DFT results

compound & system & theory & remark & result \\
\hline
baddeleyite-type HfO2 & tin–nitrogen complex (SnHf–NO), charge 0, spin 1/2, on the O site with 3 Hf at a mean 2.08 Å, about C1 symmetry, nucleus: O with 4 Hf at 2.14 to 2.25 Å, 3.0 Å from the atom with the most spin & HSE06 & this charge is never the stable one & ¹⁷O isotropic hyperfine coupling constant -4.37 MHz; uniaxial hyperfine constant b of the oxygen-17 nucleus (A∥ = a + 2b) -2.19 MHz; ¹⁷O NQCC -0.75 MHz; nuclear quadrupole coupling asymmetry η 0.82; local spin population from Voronoi analysis 0.013 electrons; s-orbital spin population in the atom's PAW sphere 0.001 electrons \\
tetragonal SrTiO3 & gold substitutional on titanium (AuTi), charge -2, spin 1/2, about C1 symmetry, nucleus: O with 1 Ti at 1.84 Å, 1 Au at 2.10 Å and 4 Sr at 2.59 to 2.97 Å, 2.1 Å from the atom with the most spin, mean of 4 alike & DD-PBE0 on HSE06 geometries & this charge is never the stable one; some of the distortion may be the host's own & ¹⁷O isotropic hyperfine coupling constant -76.8 MHz; uniaxial hyperfine constant b of the oxygen-17 nucleus (A∥ = a + 2b) -14.0 MHz; ¹⁷O NQCC -3.70 MHz; local spin population from Voronoi analysis 0.087 electrons \\